According to rev-vdW-DF2, SiH3OC(CF3)(CHC(CF3)(O)) on Rh(100) (remark: some starts fell apart, so it may be short-lived) has a shortest O–Rh bond length between adsorbate and surface of 2.03 Å, a shortest C–Rh bond length between adsorbate and surface of 2.07 Å, a r_max(O–C), adsorbate-internal bonds of 1.41 Å, a longest carbon-carbon bond length in the adsorbate of 1.53 Å, a r(O–Si) within the adsorbate of 1.73 Å and a r_max(Si–H), adsorbate-internal bonds of 1.49 Å.
According to PBEsol at r²SCAN's lattice, N on O's site next to Y on Hf's site in HfZrO4 in Pc (polar orthorhombic phase, Hf and Zr in alternate (001) planes, charge +2, at a 3-fold site of O, C1 symmetry) has a ⟨d(N–O)⟩ over 2 O neighbors of the defect N of 1.456 Å.
According to r2SCAN, rock salt AlN with Hf on 2.08% of the cation sites and C on 2.08% of the anion sites (stress-free, one quasi-random Al47HfCN47 cell) (remark: the same calculation in r2SCAN+rVV10 missed its lab check) has an energy relative to the wurtzite-type (B4) structure of 345.1 meV per formula unit.
According to r²SCAN+rVV10, a single Sn adatom on bare Si(100), with buckled dimers (p(2×2)) (remark: this method missed its lab check on barriers; the search for paths was incomplete; probably depends on the cell's size; assumes that the spin changes freely along the path) has an activation energy for surface diffusion by hopping, second-lowest-barrier direction of 0.460 eV.
At the ωB97X-D3(BJ) level, the gas-phase abstraction Si(OCH3)4 + O → Si(OCH2)(OCH3)3 + OH shows a reaction entropy ΔS_r (298 K, 1 bar) of 38.3 J/(mol K) and a zero-point energy difference (products minus reactants) of -15.6 kJ/mol.
At the PBE0-D3(BJ)//ωB97X-D3(BJ) level, gaseous Ir(OOH)Cl2 (remark: a ground state's spin is unsure; strong spin-orbit coupling is left out) shows a spin-state splitting (singlet minus triplet) of -6.2 kJ/mol.
At the LDA level, Gd-doped antipolar orthorhombic Pbca HfO2 with 6.25% Gd on the cation sites and 1.56% charge-compensating O vacancies on the O sites (clamped to the polar phase's (111) plane at +1% biaxial strain, in its own lowest orientation, one quasi-random Hf30Gd2O63 cell) (remark: not checked against measurements) shows a min(a_pc, b_pc, c_pc) of 5.025 Å, a second-longest pseudocubic lattice parameter of 5.046 Å and a long-axis lattice parameter of the pseudocubic cell of 5.202 Å.
At the binary-encounter-Bethe (BEB) theory on G0W0 levels//ωB97X-D3(BJ) level, gaseous Mo(cod)(CO)3 (name: tricarbonyl(1,5-cyclooctadiene)molybdenum) (remark: not checked against measurements) shows a k_ion (Maxwellian electrons, k_BT = 2 eV) of 2.1e-15 m³/s, a k_ion (Maxwellian electrons, k_BT = 3 eV) of 1.2e-14 m³/s, a k_ion (Maxwellian electrons, k_BT = 5 eV) of 6e-14 m³/s and a k_ion (Maxwellian electrons, k_BT = 10 eV) of 2.7e-13 m³/s.
At the harmonic transition-state theory on optB88-vdW//rev-vdW-DF2 level, the step Ir(C8H12)* → Ir(cyclo-CH2CH2CHCHCH2CHCHCH)* + H* on Ir(100) (cod: 1,5-cyclooctadiene) (remark: the same calculation in rev-vdW-DF2 missed its lab check on barriers) shows a 200 °C forward rate constant, log10(k/s⁻¹) of 3.5, a 300 °C forward rate constant, log10(k/s⁻¹) of 5.2, a 400 °C forward rate constant, log10(k/s⁻¹) of 6.3 and a log10 of the backward rate constant in site⁻¹ s⁻¹ at 300 °C and unit coverages of 4.1.
At the r²SCAN+rVV10 level, the reaction O-Mn(EtCp)* + N2H4 → O-Mn(NHNH2)* + EtCpH (co-reactant's ligand exchange; following O-H* + Mn(EtCp)2 → O-Mn(EtCp)* + EtCpH; the grafted Mn is bonded to one O and one OH of the surface) on α-cristobalite SiO2(101) with 4.9 single silanols per nm² (1.63 nm² cell) shows a net charge of the reacting Mn atom from Bader analysis of the transition state of 1.44 e, a net charge of the reacting N atom from Bader analysis of the transition state of -0.85 e and a net charge of the reacting H atom from Bader analysis of the transition state of 0.29 e.
At the r²SCAN on r²SCAN+rVV10 geometries level, the adsorbed product of the step O-H* + Zr(NMe2)4 → O-Zr(NMe2)3* + HNMe2 on hydroxylated wurtzite ZnO(10-10) (OH_t 3.0 nm⁻², OH_br 3.0 nm⁻², H2O 3.0 nm⁻²) (coverage 0.75 per nm²) (remark: the product may have lower forms) shows a ΔE_vac (adsorbate-covered minus adsorbate-free surface) of 0.01 eV.
At the r2SCAN level, the recoil ejection of SiHF from the surface of H-passivated Si0.5Ge0.5(100)-2×1 (one H on every dimer atom) after an uptake of 3.3 HF/nm² (kick along the outward normal to the group SiHF as a whole, which has 2 Si-Ge bonds to the surface and whose Si lies 3.13 Å below the highest atom, 1.22 nm² cell at 0 K) (remark: not checked against measurements) shows an energy to remove a neutral SiHF fragment to infinity without any relaxation of 4.15 eV.